Task: estimate the DFT-PBEsol result for MgCu₂SiSSe₃ in Cm.
Answer: average electron effective mass 0.14 mₑ